First-principles data

compound, symmetry, system, theory, remark, total magnetic moment per atom [μB per atom]
orthorhombic FeMn6Pd, Pmm2, -, r²SCAN, doubtful, 1.4
rhombohedral Rb3TiCl6, R-3, -, AK13, -, 0.1
HoAu2, I4/mmm, -, HSE06, -, 1.4
Ru2Ir3Co2, C2/m, -, vdW-DF2, -, 0.4
Co2AlSi, -, "(110)-oriented film, ~8 Å thick, indexed on the ordered crystal's axes, outermost Al replaced by Ga", HSE06, -, 0.4
orthorhombic MnCo2, Cmcm, "(001)-oriented surface, film 3.9 angstroms in thickness", PBEsol, -, 0.8
ZrNb4Mn5, P4/mmm, "(101) surface, 11.9 Å film", r²SCAN, -, 0.4
tetragonal Co2Ge, P4/nmm, -, OFR2, -, 0.7